Computed values

Calculations on HfZrPtS6 [P3m1, no. 156] with r²SCAN+D3(BJ) (remark: without LO-TO splitting) yield a highest zone-center phonon of 360 cm⁻¹. With DD-r²SCANH, we obtain for Mg7ZnO8 [Cmmm, no. 65] a calculated smallest direct gap of 7.661 eV. Calculations on ZnZrF6 [R-3, no. 148] with HISS yield a calculated smallest direct gap of 9.886 eV. Calculations on Sr2CuGa3 [Pmm2, no. 25] with r2SCAN yield a formation energy of -0.4 eV per atom. Calculations on Ga8P3As4Sb [Pm, no. 6] with HSE06 yield a lattice constant a of 6.933 Å, a lattice constant b of 3.999 Å, a lattice constant c of 13.27 Å, a density of 4.913 g/cm³, a mean distance to the nearest neighbour of 2.412 Å and a β of the conventional cell of 100.0 °. Calculations on InGa5P3As3 [P3m1, no. 156] with PBEsol yield an elastic constant C33 of 151.0 GPa, an elastic constant C44 of 37.58 GPa, a Poisson's ratio (Hill average) of 0.253, a Vickers hardness (empirical estimate) of 6.470 GPa, a longitudinal speed of sound in a polycrystal of 5.158 km/s and a transverse speed of sound in a polycrystal of 2.967 km/s. With PBEsol, we obtain for Y2HfNbSi2 [P-4m2] a phonon-limited resistivity at 300 K of 59 μΩ cm. With r2SCAN, we obtain for Fe7Al2 [P-3m1, no. 164] ((0001)-plane biaxial strain: +3.6%) a lowest optical phonon at the zone centre (negative if imaginary) of 88.47 cm⁻¹.